| formula | system | method | remark | base-10 log of the elementary-step rate constant, in s⁻¹, from the adsorbed initial state at 100 °C | base-10 log of the elementary-step rate constant, in s⁻¹, from the adsorbed initial state at 200 °C | base-10 log of the elementary-step rate constant, in s⁻¹, from the adsorbed initial state at 300 °C | base-10 log of the elementary-step rate constant, in s⁻¹, from the adsorbed initial state at 400 °C |
|---|---|---|---|---|---|---|---|
| dried amorphous SiO2, with strained, exposed Si and 1.4 free OH per nm² | reaction O-H* + SiH3(NiPr2) → O-SiH3* + HNiPr2 (first ligand exchange), 1.45 nm² cell | transition-state theory on HSE06-D3(BJ)//r2SCAN+rVV10 | r2SCAN+rVV10 missed its lab check on barriers; a more strongly bound state lies off this path; may bind too strongly, as part of the slab is held; one patch of a glass that a learned potential made; the gas binds more strongly elsewhere, from where a barrier would be higher | 8.0 | 8.8 | 9.4 | 9.8 |